First-principles data

Task: estimate the r²SCAN+rVV10 result for the Al_n cluster (n = 4) on silylated α-cristobalite SiO2(101) (OSiMe3 coverage 2.4 nm⁻², OH coverage 2.4 nm⁻²) (most stable cluster geometry obtained, surface reaction not included) (remark: this method missed its lab check; may include a change of the surface itself; an atom lies within the surface; rests on an intact structure that is metastable against reacting with the surface).
Answer: energy per atom relative to the bulk metal 1.87 eV, energy released per atom on forming the adsorbed cluster from free gas-phase atoms (positive if exothermic) 1.87 eV and energy to split into supported clusters of 2 and 2 atoms 2.90 eV